Relaxed structures from a DFT study of the reaction Si2Cl6* → SiCl2SiCl3* + Cl* on Si-terminated C54-TiSi2(111) precovered with 5.1 I per nm²

They can include metastable forms and reference structures, such as a clean host or a free molecule. Learned potentials proposed many of the starting structures, and made any amorphous part.

A slab (I7Si48Ti24), relaxed in rev-vdW-DF2 with the first 30 atoms held:
79
Lattice="11.8869 0 0 -3.2621 11.4608 0 0 0 27.5" pbc="T T F"
Si 0.07 2.651 6
Si 6.014 2.651 6
Si 2.945 6.471 6
Si 8.889 6.471 6
Si -0.123 10.292 6
Si 5.82 10.292 6
Si 3.042 1.896 6.934
Si 8.986 1.896 6.934
Si -0.026 5.716 6.934
Si 5.917 5.716 6.934
Si 2.849 9.536 6.934
Si 8.792 9.536 6.934
Ti 5.072 0.384 7.256
Ti 11.016 0.384 7.256
Ti 2.004 4.204 7.256
Ti 7.947 4.204 7.256
Ti -1.065 8.024 7.256
Ti 4.879 8.024 7.256
Ti -0.968 3.448 8.19
Ti 4.975 3.448 8.19
Ti 1.907 7.269 8.19
Ti 7.85 7.269 8.19
Ti -1.162 11.089 8.19
Ti 4.782 11.089 8.19
Si 1.062 1.936 8.512
Si 7.005 1.936 8.512
Si 3.937 5.757 8.512
Si 9.88 5.757 8.512
Si 0.868 9.577 8.512
Si 6.812 9.577 8.512
Si 3.979 1.227 9.434
Si 9.896 1.202 9.442
Si 0.906 5.022 9.435
Si 6.845 5.04 9.444
Si -2.141 8.832 9.449
Si 3.798 8.866 9.446
Si 2.921 3.473 9.726
Si 8.835 3.471 9.716
Si -0.147 7.265 9.688
Si 2.711 11.107 9.733
Si 8.635 11.082 9.706
Si 5.79 7.279 9.757
Si -0.038 2.718 10.494
Si 2.844 6.537 10.53
Si 8.769 6.48 10.55
Si -0.205 10.367 10.545
Si 5.912 2.668 10.599
Si 5.734 10.309 10.618
Ti 7.949 1.147 11.142
Ti 1.976 1.173 11.071
Ti -1.049 4.996 11.116
Ti 4.88 4.978 11.141
Ti 1.79 8.812 11.058
Ti 7.773 8.772 11.088
Ti -1.142 8 11.864
Ti 10.924 0.323 11.988
Ti 4.918 0.452 11.989
Ti 1.889 4.239 11.989
Ti 7.837 4.19 11.971
Ti 4.798 8.118 12.009
Si 3.853 2.716 12.141
Si 3.623 10.366 12.131
Si 9.857 2.683 12.231
Si 6.749 6.545 12.243
Si 0.872 6.559 12.189
Si -2.192 10.295 12.237
Si 0.295 2.413 12.837
Si 3.207 6.252 12.885
Si 9.044 6.45 12.916
Si 0.172 9.913 12.884
Si 5.994 2.857 13.172
Si 5.691 10.644 13.198
I 9.132 3.842 14.658
I 8.743 10.974 14.684
I 1.109 11.328 14.813
I 1.479 3.614 14.864
I 4.174 7.561 14.878
I 5.437 3.366 15.64
I 5.042 11.256 15.61
